{"formula": "host-network oxygen near the interface of a-In₂O₃ covered by a-HfO₂", "case": "2.4 Å into the amorphous In2O3 from interface 1, total charge +1, reaction: O-H → H on another O, sought towards the channel's middle", "xc": "DFT (r2SCAN)", "remark": "one path at one site in one model; not checked against measurements", "forward reaction barrier [eV]": 0.27, "Ea,rev [eV]": 1.49, "reaction energy [eV]": -1.22}
{"formula": "a free-standing (111) film of 5 cation layers cut from non-polar orthorhombic (Pbcn) HfO2", "case": "indexed on a 4.9 × 5.7 × 5.2 Å cell, at -3% biaxial strain, bare", "xc": "PBEsol on r²SCAN+rVV10 geometries", "remark": "not checked against measurements; the film left that phase as it relaxed, and what it became depends on the search", "slab excess energy over the equally strained bulk, divided by the combined area of both faces [J m-2]": 1.022, "energy relative to the unstrained bulk monoclinic (P21/c) phase [meV per cation]": 484.1, "magnitude of the vacuum-level offset between the two faces [eV]": 0.00}
{"formula": "tetragonal BaTiO3", "sg": "P4mm", "case": "S on O's site, on the 1b site with 2 Ti neighbours at a mean 2.05 Å", "xc": "DFT (r2SCAN)", "remark": "the perfect host is probably unstable at 0 K", "r_min(S–O), charge state q = +3 [Å]": 1.61, "displacement of S from the lattice site in charge state +3 [Å]": 0.22, "r_min(S–O), charge state q = +2 [Å]": 1.70, "displacement of S from the lattice site in charge state +2 [Å]": 0.21}
{"formula": "Ge(110) covered with hydrogen except at the reacting site", "case": "band of the Ge-H stretch of GeH bonded to three Ge (one mode per cell) at the reacting site before the step SiH2Cl2(g) → SiHCl2* + H* (at two bonded surface atoms (bare Ge and bare Ge)), 1.4 nm² cell", "xc": "rev-vdW-DF2", "remark": "not checked against measurements", "per-cell infrared absorption intensity for light polarized normal to the surface [km/mol]": 14}
{"formula": "non-crystalline InGaZnO₄", "case": "Ga atom (bonded to 4 O at 1.81 to 1.87 Å) (the lower in coupling of 2 such), defect-free, quenched sample 4", "xc": "LAK on r²SCAN geometries", "remark": "such values missed their lab check; a learned potential made the glass", "⁷¹Ga quadrupole coupling C_Q (eQV_zz/h) [MHz]": -12.3}
{"formula": "Ti(C₂H₅)F₃ adsorbed on the Al-terminated Al₃Ti(110) surface", "xc": "rev-vdW-DF2", "shortest Ti-Ti bond length at the adsorbate/surface interface [Å]": 2.64, "nearest surface Al distance from adsorbate Ti [Å]": 2.76, "nearest surface Al distance from adsorbate C [Å]": 2.20, "nearest surface Al distance from adsorbate F [Å]": 1.86, "d(Ti–C) in the adsorbate [Å]": 2.34, "d(Ti–H) in the adsorbate [Å]": 2.08}
{"formula": "β-Si₃N₄(0001) with mixed NH₂ (6.0 per nm²) and NH (6.0 per nm²) termination", "case": "reaction N-BCl2* + NH3 + NH3 → N-BCl(NH2)* + NH3·HCl (co-reactant's ligand exchange; following N-H* + BCl3 → N-BCl2* + HCl; the grafted B is bonded to one NH of the surface), 1.50 nm² cell", "xc": "transition-state theory on r²SCAN+rVV10", "remark": "this method missed its lab check on barriers; the products lie above the transition state", "lg(k/s⁻¹), adsorbed state → TS, at 100 °C": 8.5, "lg(k/s⁻¹), adsorbed state → TS, at 200 °C": 9.4, "lg(k/s⁻¹), adsorbed state → TS, at 300 °C": 10.0, "lg(k/s⁻¹), adsorbed state → TS, at 400 °C": 10.4}
{"formula": "MoOBr/Mo(111)", "xc": "optB88-vdW//rev-vdW-DF2", "remark": "the same calculation in rev-vdW-DF2 missed its lab check on binding energies", "free energy of adsorption with harmonic vibrational contributions at 200 °C and 10 Pa [eV]": -5.39, "free energy of adsorption with harmonic vibrational contributions at 300 °C and 10 Pa [eV]": -5.09, "free energy of adsorption with harmonic vibrational contributions at 400 °C and 10 Pa [eV]": -4.80}
{"formula": "gaseous RuI(CO)2", "case": "name: dicarbonyliodoruthenium", "xc": "binary-encounter-Bethe (BEB) theory on Hartree-Fock orbitals with an ωB97M-V threshold", "remark": "not checked against measurements; Hartree-Fock's electronic state may differ from DFT's", "10 eV total electron ionisation (EI) cross-section [Å²]": 0.447, "12 eV total electron ionisation (EI) cross-section [Å²]": 1.59, "15 eV total electron ionisation (EI) cross-section [Å²]": 3.64, "20 eV total electron ionisation (EI) cross-section [Å²]": 6.49, "30 eV total electron ionisation (EI) cross-section [Å²]": 10.8, "50 eV total electron ionisation (EI) cross-section [Å²]": 14.1}
{"formula": "clean W(110)", "case": "MoO2Cl2 adsorbed on a full inhibitor layer of acetic acid (bound by AcOH → C2H3O2* + ½ H2; 7.4 per nm²), 1.48 nm² cell, gas at 10 Pa", "xc": "transition-state theory on r²SCAN+rVV10", "remark": "not checked against measurements; the adsorbed precursor is ionized, so this holds only at about one per cell; with estimated vibrations", "lg θeq for molecular adsorption at 400 °C, with no reactions considered": -7.2}
{"formula": "Si(100)-(2×1) slab with one OH at the same end of every dimer in a row and one H at the opposite end", "case": "Mo atom (bonded to 2 O and 2 Cl, and to O of the surface) of intact adsorbed MoO2Cl2, coverage 0.85 per nm²", "xc": "r²SCAN ΔSCF on r²SCAN+rVV10 geometries", "remark": "its lab check passed, but had no case like this; its calibration, in a metal, may not carry over; at best metastable, as a reacted form is lower; less sure, as electrons probably drifted into a level that the hole pulls down; functionals disagree widely; less sure for a transition metal in a compound", "BE(Mo 3d5/2) relative to E_vac of the surface prior to adsorption (single-line experimental calibration) [eV]": 235.93}
{"formula": "wurtzite AlN with Ga on 4.17% of the cation sites and Y on 4.17% of the cation sites", "case": "stress-free, one quasi-random Al44Ga2Y2N48 cell, single domain", "xc": "DFT (r2SCAN)", "remark": "the same calculation in r2SCAN+rVV10 missed its lab check", "piezoelectric tensor component d33 [pm/V]": 5.6, "piezoelectric tensor component d31 [pm/V]": -2.4, "piezoelectric tensor component d15 [pm/V]": -2.9, "effective piezoelectric coefficient d33,f of a clamped film along c [pm/V]": 4.19}
{"formula": "4H-silicon carbide", "sg": "P6₃mc", "case": "Niᵢ, in its lowest form at each charge", "xc": "hybrid DFT (HSE06)", "remark": "not checked against measurements", "isotropic elastic dipole in charge state 0 (positive for lattice expansion) [eV]": 12.0}
{"formula": "an extra Ru atom in amorphous Mo2C", "case": "relaxed from the largest voids, mean over sites", "xc": "DFT (r2SCAN)", "remark": "a learned potential made the glass", "QB(Ru) at the TS of the lowest-Ea hop [e]": -0.44, "volume assigned to ruthenium by Bader partitioning at the transition state of the lowest-activation-energy hop [Å³]": 16.3, "magnetic moment of Ru at the saddle point of the jump with the lowest migration barrier [μB]": 0.0, "closest-atom distance from Ru at the transition state of the lowest-barrier diffusion hop [Å]": 2.19}
{"formula": "t-Hf₀.₅Zr₀.₅O₂:Nd (P42/nmc) with 18.8% Nd on the cation sublattice and 4.69% charge-compensating V_O on the O sublattice", "case": "stress-free, one quasi-random Hf13Zr13Nd6O61 cell", "xc": "hybrid DFT (HSE06)", "remark": "the same calculation in r2SCAN+rVV10 missed its lab check; the tetragonal cell is distorted, and is tetragonal only on average; the cell is held, and may deform if free; nearer to cubic than to tetragonal", "mean static k value at fixed strain": 29.7, "minimum principal value of the static relative permittivity tensor at fixed strain": 26.3, "intermediate principal static dielectric constant at constant strain": 30.5, "largest eigenvalue of the static dielectric tensor at fixed strain": 32.2}
{"formula": "bixbyite indium oxide", "sg": "Ia3̄", "case": "Fᵢ-Ge_In pair, charge +1, spin 1/2, on the In site with 6 O at a mean 2.18 Å, about C1 symmetry, nucleus: O with 1 Ge at 1.89 Å and 2 In at 2.29 to 2.37 Å, with the most spin", "xc": "hybrid DFT (HSE06)", "remark": "a lower, rearranged state exists", "local p-channel spin population (PAW-sphere projection) [electrons]": 0.671}
{"formula": "ordered Ge₀.₂₅Si₀.₇₅", "sg": "P4̄m2", "case": "Nb_Ge, an ordered alloy", "xc": "r²SCAN with HSE06 band edges", "remark": "this method missed its lab check", "highest stable defect charge state [e]": 1, "lowest charge state that is stable [e]": -1}
{"formula": "wurtzite AlN", "sg": "P63mc", "case": "O on N's site next to a vacancy of Al, charge +1, spin 3/2, about Cs symmetry, nucleus: Al with 4 N at 1.87 to 1.88 Å, 1.88 Å from the atom with the most spin, mean of 2 alike, the higher in isotropic coupling's size of 2 such", "xc": "r²SCAN on HSE06 geometries", "remark": "a state with opposed spins is lower; the ground state is unsure; the sign means little, as η is near 1", "²⁷Al CQ [MHz]": -2.68}
{"formula": "amorphous multicomponent oxide with In, Ga and Zn cations in a mole ratio of 5:1:6", "case": "Zn atom (bonded to 4 O; 3.07 Å from the defect) at an O vacancy holding one H (charge -1; as H on metal; the missing O was bonded to 2 In and 2 Zn; nearest metals Zn at 1.9 Å, In at 2.1 Å, In at 2.1 Å, Zn at 2.5 Å and In at 3.2 Å)", "xc": "DFT (r2SCAN)", "remark": "such values missed their lab check; a learned potential made the glass; it may ionize in a larger cell; metals trap two of the electrons, and in HSE06 such forms are almost never as stable as charge +1", "C_Q (e²qQ/h) of ⁶⁷Zn [MHz]": 9.5, "asymmetry ηQ of the quadrupole coupling tensor": 0.80}
{"formula": "β-Ga2O3", "sg": "C2/m", "case": "Mg on Ga's site, on the 4i site with 6 O neighbours at a mean 2.00 Å", "xc": "hybrid DFT (HSE06)", "remark": "a lower state may be missing; the host's gap may be too narrow; not checked against measurements", "(0/-) thermodynamic transition level above the valence band edge [eV]": 0.80, "(0/-) thermodynamic transition level below the conduction band edge [eV]": 3.43, "lab value": "Ga2O3 (β, C2/m): defect level above the valence band 1.05 eV (for Mg, acceptor, peak specific to Mg doping, approximate, PICTS)"}
{"formula": "gaseous BH2(NH3)", "case": "name: amminedihydridoboron", "xc": "ωB97M-V without VV10//ωB97X-D3(BJ)", "remark": "not checked against measurements", "average static electronic dipole polarizability [Å³]": 6.26}
{"formula": "amorphous multicomponent oxide with In, Ga and Zn cations in a mole ratio of 5:1:3", "case": "O atom (bonded to 1 Ga and 2 Zn at 1.84 to 1.95 Å), defect-free, quenched sample 3", "xc": "LAK on r²SCAN geometries", "remark": "such values missed their lab check; a learned potential made the glass", "oxygen-17 quadrupolar coupling C_Q [MHz]": 4.14}
{"formula": "amorphous TiO₂ with 4.1×10¹⁴ OH/cm²", "case": "reaction O-[C5H13O2Si]* + MoO2Cl2 → O-MoOCl2(O[C5H13O2Si])* at a full inhibitor layer of trimethoxy(propyl)silane (bound by Si(nPr)(OMe)3 + H* → SiC5H13O2* + CH4O; 2.0 per nm²), less one molecule per cell,, 1.46 nm² cell", "xc": "ωB97M-V//r²SCAN+rVV10", "remark": "not checked against measurements; one patch of a glass that a learned potential made; other bonds change too", "ΔE_rxn (separated reactants → adsorbed products) [eV]": -0.57}
{"formula": "wurtzite Al0.75Sc0.25N with B on 8.33% of the cation sites", "case": "(0001) film at -2% biaxial strain, one quasi-random Al32Sc12B4N48 cell, uniform polarization reversal through the layered hexagonal structure", "xc": "HSE06 on r²SCAN+rVV10 geometries", "remark": "not checked against measurements", "energy barrier for polarization reversal [meV per formula unit]": 296.2}
{"formula": "h-BN", "sg": "P63/mmc", "case": "interstitial Ta", "xc": "r²SCAN+rVV10", "remark": "the spin is unsure; a lower state may be missing", "Ta site-projected magnetic moment inside the PAW augmentation sphere, defect charge 0 [μB]": 0.64}
{"formula": "amorphous multicomponent oxide with In, Ga and Zn cations in a mole ratio of 1:1:4", "case": "O atom (bonded to 1 Ga and 3 Zn; 3.93 Å from the defect) at interstitial H (charge +1; as a hydroxyl; nearest metals In at 2.5 Å, Zn at 2.5 Å, Zn at 2.5 Å, Zn at 2.7 Å and In at 2.8 Å)", "xc": "DFT (r2SCAN)", "remark": "such values missed their lab check; a learned potential made the glass; includes a lasting rearrangement of the glass", "oxygen-17 quadrupolar coupling C_Q [MHz]": -2.56, "asymmetry ηQ of the quadrupole coupling tensor": 0.49}
{"formula": "gaseous Fe(PF3)3", "xc": "r²SCAN-D4//PBE0-D3(BJ)", "broken-symmetry (BS) singlet energy referenced to the triplet [kJ mol⁻¹]": 67.7}
{"formula": "H₂_ads → 2 H_ads on Ir(111) (CH₂CHCH₂ precoverage = 1.9 nm⁻²)", "case": "1.03 nm² cell", "xc": "harmonic transition-state theory on r²SCAN+rVV10//rev-vdW-DF2", "remark": "the same calculation in rev-vdW-DF2 missed its lab check on clean surfaces' barriers; the saddle is mainly another motion than the bond's breaking", "decadic logarithm of the forward rate coefficient in s⁻¹ at 200 °C": 11.1, "decadic logarithm of the forward rate coefficient in s⁻¹ at 300 °C": 11.2, "decadic logarithm of the forward rate coefficient in s⁻¹ at 400 °C": 11.3, "common logarithm of the rate constant of the back reaction in s⁻¹ per site, at 300 °C and unit coverages": 4.3, "common logarithm of the reaction probability per surface collision from the gas phase at 300 °C, layer blocking not included": -1.1}
{"formula": "cubic boron arsenide", "case": "Co_B, charge -1, 3 unpaired electrons, no free-carrier scattering, 1e20 defects/cm³", "xc": "PBEsol (partly with r²SCAN force constants) + T-matrix and Boltzmann transport", "remark": "the same calculation in r2SCAN missed its lab check on dopants that give free carriers; leaves out scattering by the defect's spin or reorientation; from a small supercell, whose images affect the defect strongly", "relative reduction in κph (300 K) [%]": 87, "increase in thermal resistivity at 300 K [m K/kW]": 5.4}
{"formula": "first transition state in the aqueous cleavage of the Si-N bond of Si(NHSiH3)(NH2)2-NH2 (a cluster model of silicon nitride) by acid hydrolysis with H3O⁺", "case": "3 further explicit waters, etchant at 1 mol/L, associative path; at this point: Si-O forms", "xc": "B3LYP-D4/C-PCM", "Si–N_LG distance (LG: leaving group) [Å]": 1.900, "abs(ν_imag) [cm⁻¹]": 99, "Si-O distance (forming bond) [Å]": 2.449, "entering group–reaction centre–leaving group angle [degrees]": 174}
{"formula": "clean Ru(0001) vs. AlN(0001) with 75% of the surface Al atoms terminated by NH₂ and 25% by NH₃", "case": "initial uptake of (benzene)(1,3-cyclohexadiene)ruthenium with no inhibitor, precursor at 10 Pa", "xc": "transition-state theory on optB88-vdW//r²SCAN+rVV10 (no better than guessing on published processes)", "remark": "r2SCAN+rVV10 missed its lab check on sticking probabilities; first steps on ideal surfaces, not a film's selectivity; this approach missed its lab check on selectivity; uptake on AlN may be too low; uptake on Ru(0001) may be too high", "base-10 logarithm of the uptake rate on Ru(0001) relative to AlN at 250 °C": 21.6, "base-10 logarithm of the uptake rate on Ru(0001) relative to AlN at 350 °C": 18.5}
{"formula": "gas-phase ion-pair formation e⁻ + SiPh(OMe)3 → Si(OMe)3⁺ + Ph⁻ + e⁻", "xc": "PBE0-D3(BJ)//ωB97X-D3(BJ)", "remark": "not checked against measurements", "thermochemical threshold Eth(0 K) [eV]": 9.66}